Computed values

At the r2SCAN level, Rh substituting for Ga (RhGa) in alpha-Ga2O3 shows a nearest-neighbor Rh-O distance (charge state 0) of 2.04 angstrom and a Δr(Rh) from the lattice site, q = 0 of 0.14 angstrom. At the DD-RSH-CAM level, Rh substituting for Ti (RhTi) in tetragonal TiPbO3 (P4mm, #99) shows a nearest-neighbor Rh-O distance (charge state +3) of 1.71 angstrom, a Δr(Rh) from the lattice site, q = +3 of 0.47 angstrom, a nearest-neighbor Rh-O distance (charge state +1) of 1.71 angstrom, a Δr(Rh) from the lattice site, q = +1 of 0.38 angstrom, a nearest-neighbor Rh-O distance (charge state 0) of 1.84 angstrom and a Δr(Rh) from the lattice site, q = 0 of 0.39 angstrom. According to DD-RSH-CAM, Rh substituting for Ba (RhBa) in tetragonal TiBaO3 (remark: the perfect host is probably unstable at 0 K) has a nearest-neighbor Rh-O distance (charge state 0) of 1.98 angstrom, a Δr(Rh) from the lattice site, q = 0 of 1.42 angstrom, a nearest-neighbor Rh-O distance (charge state -1) of 2.06 angstrom and a Δr(Rh) from the lattice site, q = -1 of 1.67 angstrom. At the HSE06 level, Rh substituting for Y (RhY) in YAG (Al5Y3O12) (remark: this charge state isn't settled) shows a nearest-neighbor Rh-O distance (charge state +3) of 1.98 angstrom and a Δr(Rh) from the lattice site, q = +3 of 0.45 angstrom. At the HSE06 level, Rh substituting for Zr (RhZr) in ZrHfO4 (Cmmm, #65) shows a nearest-neighbor Rh-O distance (charge state +2) of 1.90 angstrom, a Δr(Rh) from the lattice site, q = +2 of 0.00 angstrom, a nearest-neighbor Rh-O distance (charge state +1) of 1.93 angstrom, a Δr(Rh) from the lattice site, q = +1 of 0.00 angstrom, a nearest-neighbor Rh-O distance (charge state 0) of 1.99 angstrom and a Δr(Rh) from the lattice site, q = 0 of 0.00 angstrom.